{"compound": "monoclinic K4Sr2TiP4", "space_group": "Cc", "method": "r²SCAN+rVV10", "average volume of potassium atoms by Bader partitioning [Å3]": 23.2, "average volume of strontium atoms by Bader partitioning [Å3]": 21.4, "average volume of titanium atoms by Bader partitioning [Å3]": 11.2, "average volume of phosphorus atoms by Bader partitioning [Å3]": 43.3}
{"compound": "TiNbSb", "space_group": "Pnma", "method": "r2SCAN meta-GGA", "average volume of titanium atoms by Bader partitioning [Å3]": 12.5, "average volume of niobium atoms by Bader partitioning [Å3]": 18.3, "average volume of antimony atoms by Bader partitioning [Å3]": 26.9}
{"compound": "rhombohedral AlGeTe", "space_group": "R-3m", "method": "r²SCAN+rVV10", "average volume of aluminum atoms by Bader partitioning [Å3]": 9.2, "average volume of germanium atoms by Bader partitioning [Å3]": 27.9, "average volume of tellurium atoms by Bader partitioning [Å3]": 47.2}
{"compound": "triclinic C18H10F4N2O5Zn", "space_group": "P-1", "method": "r²SCAN+rVV10", "average volume of nitrogen atoms by Bader partitioning [Å3]": 13.6, "average volume of hydrogen atoms by Bader partitioning [Å3]": 5.1, "average volume of zinc atoms by Bader partitioning [Å3]": 10.1, "average volume of carbon atoms by Bader partitioning [Å3]": 9.0, "average volume of oxygen atoms by Bader partitioning [Å3]": 16.9, "average volume of fluorine atoms by Bader partitioning [Å3]": 15.4}
{"compound": "monoclinic KLiZnCl4", "space_group": "P2_1/m", "method": "r²SCAN+rVV10", "average volume of potassium atoms by Bader partitioning [Å3]": 21.5, "average volume of lithium atoms by Bader partitioning [Å3]": 3.8, "average volume of zinc atoms by Bader partitioning [Å3]": 12.1, "average volume of chlorine atoms by Bader partitioning [Å3]": 32.5}
{"compound": "monoclinic K2Os3O5Cl7", "space_group": "C2/c", "method": "r2SCAN meta-GGA", "average volume of potassium atoms by Bader partitioning [Å3]": 21.7, "average volume of osmium atoms by Bader partitioning [Å3]": 11.9, "average volume of oxygen atoms by Bader partitioning [Å3]": 12.7, "average volume of chlorine atoms by Bader partitioning [Å3]": 29.4}
{"compound": "monoclinic NbNiS2", "space_group": "P2_1/c", "method": "r²SCAN+rVV10", "average volume of nickel atoms by Bader partitioning [Å3]": 11.2, "average volume of niobium atoms by Bader partitioning [Å3]": 12.8, "average volume of sulfur atoms by Bader partitioning [Å3]": 22.7}
{"compound": "tetragonal V5W4Ru", "space_group": "P4/mmm", "method": "r2SCAN meta-GGA", "average volume of vanadium atoms by Bader partitioning [Å3]": 10.0, "average volume of tungsten atoms by Bader partitioning [Å3]": 18.5, "average volume of ruthenium atoms by Bader partitioning [Å3]": 18.3}